Computed values

gaseous Hf(OMe)4(thf), name: tetramethoxo(tetrahydrofuran)hafnium | ωB97X-D3(BJ) | minimum Hf–O distance between central atom and ligand 1.937 Å | longest centre–ligand distance r_max(Hf–O) 2.370 Å | minimum O-Hf-O angle 80 degrees | largest O–Hf–O bond angle 178 degrees